Task: estimate the RPBE result for a perfect crystal of bcc Mo (pulled normal to (321) at 0 K with the lateral lattice held and no shear, in its smallest cell, which allows no slip, tension positive).
Answer: normal stress (at 0% strain) -0.2 GPa, normal stress (at 3% strain) 10.5 GPa, normal stress (at 6% strain) 18.7 GPa, normal stress (at 9% strain) 25.1 GPa, normal stress (at 12% strain) 30.0 GPa and normal stress (at 15% strain) 33.4 GPa